Formula & System & Method & Remark & Result \\
\hline
neutral Ge atom interacting with a neutral La atom in vacuum & lowest-energy state found, with respect to the isolated atoms & scalar-relativistic ωB97M-V & not checked against measurements & interaction energy (0.3 Å apart) 10533.1 eV; interaction energy (0.35 Å apart) 7139.1 eV; interaction energy (0.4 Å apart) 4930.0 eV; interaction energy (0.45 Å apart) 3459.4 eV; interaction energy (0.5 Å apart) 2510.6 eV; interaction energy (0.6 Å apart) 1419.1 eV \\
neutral N atom interacting with a neutral K atom in vacuum & lowest-energy state found, with respect to the isolated atoms & scalar-relativistic r2SCAN & not checked against measurements & interaction energy (0.1 Å apart) 9891.1 eV; interaction energy (0.125 Å apart) 6954.0 eV; interaction energy (0.15 Å apart) 5142.7 eV; interaction energy (0.2 Å apart) 3063.1 eV; interaction energy (0.25 Å apart) 1940.3 eV; interaction energy (0.3 Å apart) 1287.8 eV \\
neutral Be atom interacting with a neutral Al atom in vacuum & lowest-energy state found, with respect to the isolated atoms & scalar-relativistic r2SCAN & not checked against measurements & interaction energy (0.25 Å apart) 857.9 eV; interaction energy (0.3 Å apart) 612.7 eV; interaction energy (0.35 Å apart) 446.2 eV; interaction energy (0.4 Å apart) 328.3 eV; interaction energy (0.45 Å apart) 243.8 eV; interaction energy (0.5 Å apart) 183.0 eV \\
an isolated pair of neutral K and Br atoms & lowest electronic state found, relative to the separate atoms & scalar-relativistic r2SCAN & not checked against measurements & interaction energy (1.8 Å apart) 5.170 eV; interaction energy (2 Å apart) 0.397 eV; interaction energy (2.2 Å apart) -2.143 eV; interaction energy (2.4 Å apart) -3.395 eV \\